Simulation summary

[r2SCAN+rVV10] SnAuAg2Se4 (I-42m): interband ε2 (0.5 eV) = 8.5, interband ε2 (0.75 eV) = 12, interband ε2 (1 eV) = 7.4, interband ε2 (1.25 eV) = 3.3, interband ε2 (1.5 eV) = 4.3, interband ε2 (2 eV) = 5.9
[r2SCAN+U] CuMn2As2O8 (P-1): electrons per atom (filled shells, Cu 3d) = 9.2, band centre from the valence band top (filled shells, Cu 3d) = -4.21 eV, electrons per atom (filled shells, Mn 3d) = 5.1, band centre from the valence band top (filled shells, Mn 3d) = -2.24 eV, electrons per atom (filled shells, As 4s) = 0.5, band centre from the valence band top (filled shells, As 4s) = -9.77 eV
[DFT (r2SCAN)] Cu11P3 (Amm2): width of hyperbolic range = 0.00 eV, mean interband ε2 from 800 to 2500 nm = 42
[DFT (r2SCAN)] V2ZnCuO7 (C2): shear modulus = 32.0 GPa, Young's modulus = 82.7 GPa, Poisson ratio = 0.29, density = 3.92 g/cm³, hydrostatic bulk modulus = 57.2 GPa, universal anisotropy index = 1.6